La2Co4SiGeN2 (space group Amm2); HSEsol; density of electronic states g(E) within roughly 0.4 eV on either side of the Fermi level 0.283 states/eV per atom; degree of spin polarisation around EF -0.89 %; largest atomic spin magnetic moment 1.859 Bohr magnetons
Fe₂Ir₃Zn (space group #123), (110)-oriented surface, 5.7 Å thick film; PBEsol+DMFT; largest long-lived d-shell local moment in the paramagnetic state 2.369 Bohr magnetons; max. d-shell μ_inst 2.695 Bohr magnetons
Ag₃GeS₄ (space group #31), (010)-oriented surface, 13.6 Å thick film; GAM (remark: doubtful: it includes the strain energy of another functional's geometry); surface energy per unit area 0.1 J/m2
ScBiS₂ (space group #15); vdW-DF-C09; density of electronic states g(E) within roughly 0.4 eV on either side of the Fermi level 0.140 states/eV per atom
LaCo₄B₄ (space group #86), (001)-oriented surface, 5.6 Å thick film; DFT (PBEsol); workfunction 4.2 eV
CaAg₂TeSe₄ (space group #74), (110)-oriented surface, 8.5 Å thick film; DFT (PBEsol); surface energy per unit area 0.3 J/m2
SrAgCu (space group #187), (112̄0)-oriented surface, 6.7 Å thick film; HSE06 hybrid DFT (remark: doubtful); density of electronic states g(E) within roughly 0.2 eV on either side of the Fermi level 0.289 states/eV per atom
AuAg2S2 (space group I4/mmm), (101) surface, 10.8 Å film; r2SCAN+SOC (remark: doubtful: it includes the strain energy of another functional's geometry); surface energy per unit area 0.4 J/m2
Hf₃Mo₂Pd (space group #65), (010)-oriented surface, 13.7 Å thick film; r2SCAN meta-GGA; workfunction 4.5 eV
Mn3Co3Ni4 (space group P4mm), Au substituting for Ni (site 4 of 4), 25% Au; DFT (PBEsol); density of electronic states g(E) within roughly 0.4 eV on either side of the Fermi level 1.074 states/eV per atom; degree of spin polarisation around EF -40.40 %; net spin magnetic moment per cell 17.71 Bohr magnetons; largest atomic spin magnetic moment 3.391 Bohr magnetons
Y₅CN₄ (space group #166); DFT (PBEsol); elastic stiffness constant C33 308.2 GPa; elastic stiffness constant C44 114.7 GPa; Poisson's ratio (Hill) 0.223; longitudinal wave speed cL in a polycrystal 7.287 km/s; aggregate shear-wave velocity VS 4.352 km/s; Debye temperature derived from elastic moduli 586.2 K
Pb₄SO₇ (space group #146); OFR2 (remark: doubtful: it includes the strain energy of another functional's geometry); E_mix (ref. PbO₂ and PbS₂, both Pa3̄) 120.5 meV/atom
CsVMo₂O₈ (space group #164), (101̄0)-oriented surface, 9.8 Å thick film; HISS; largest atomic spin magnetic moment 0.791 Bohr magnetons
Y4Au3Zn (space group P4/mmm), neutral Au vacancy (8-fold site), 32-atom cell; HSEsol (remark: doubtful); density of electronic states g(E) within roughly 0.4 eV on either side of the Fermi level 0.469 states/eV per atom
ordered Zr₀.₇₅Ti₀.₂₅SiO₄ (space group #5); HSE06 hybrid DFT (remark: doubtful: it includes the strain energy of another functional's geometry); E_mix (ref. ZrSiO₄ and TiSiO₄, both I41/a) 14.38 meV/atom
indium orthoniobate (InNbO₄) (space group #13), lutetium-on-niobium substitution, doped with 25% lutetium; HSE06 hybrid DFT; computed largest eigenvalue gap in the neighborhood of the Fermi level 2.909 eV; computed HOMO-LUMO gap 1.540 eV; net spin magnetic moment per cell 2 Bohr magnetons; largest atomic spin magnetic moment 0.788 Bohr magnetons
Hf2InTe4 (space group P2/m), neutral In-on-Hf antisite (site 2 of 2), 28-atom cell, from the pure elements; r2SCAN+SOC (remark: doubtful: it includes the strain energy of another functional's geometry); formation enthalpy 1.3 eV
FrPbSb (space group #12), (110)-oriented surface, 8.6 Å thick film; r2SCAN+SOC; CBM depth below vacuum 3.0 eV
In4AlP2Sb3 (space group Imm2); HSE06 hybrid DFT; computed Eg 0.6 eV
Fe₅Ge₃ (space group #193), aluminum-on-iron substitution (8-fold site), sublattice concentration 1/20; r2SCAN+rVV10 (remark: doubtful: it includes the strain energy of another functional's geometry); substitutional energy 0.8 eV
Y3PtGa3 (space group P-1); r2SCAN meta-GGA; cell parameter a 4.322 angstrom; lattice constant b 5.753 angstrom; c 13.60 angstrom
ZrGe2Si3N8 (space group Imm2), C substituting for N (next to 1 Ge and 3 Si), 1 in 16; DFT-LDA (remark: doubtful: it includes the strain energy of another functional's geometry); substitutional energy 3.8 eV
Mn3Co2Ge3 (space group P63/mcm); MACE-MPA-0 (machine-learned potential); atomic volume 13 Å3/atom
SnZrBr6 (space group C2/m), sheet, 2 layers; r2SCAN+D3(BJ) (remark: doubtful); electron effective mass m* 0.78 m_0
AuAsO₄ (space group #82); PBEsol+D3(BJ); hole effective mass mh* harmonically averaged over directions 3.425 m_0
ordered GeS₀.₅Se₀.₅, neutral selenium vacancy defect in a sheet, supercell of 32 atoms; HSE06 hybrid DFT; E_vac − E_VBM 4.7 eV
ordered CuInSe₁.₅S₀.₅ (space group #5); PBE0-1/3; E_mix (ref. CuInSe₂ and CuInS₂, both I4̄2d) 2.810 meV/atom
3R graphite (carbon), chlorine substitutional, doped with 6.25% chlorine; r2SCAN+rVV10 (remark: doubtful: the cell's symmetry or starting geometry may have kept it from a lower structure); cell parameter a 2.454 angstrom; c 12.89 angstrom; average distance from the dopant site to its 3 nearest neighbors 2.531 angstrom; change in average atomic volume 28.06 %
WRh (space group #123), (110)-oriented surface, 5.8 Å thick film; WC; density of electronic states g(E) within roughly 0.2 eV on either side of the Fermi level 1.093 states/eV per atom
ZrNb2N (space group P4/nmm); r2SCAN meta-GGA; atomic volume 15 Å3/atom
BaPtGa (space group P213), (001) surface, 13.6 Å film; r2SCAN meta-GGA; average nearest-neighbor distance 2.659 angstrom; film thickness t from the outermost nuclear positions 11.96 angstrom; shortest interatomic contact 2.390 angstrom
Cu5Ge (space group Cmmm), (100) surface, 7.3 Å film; r2SCAN-L (remark: doubtful: it includes the strain energy of another functional's geometry); surface energy per unit area 1.3 J/m2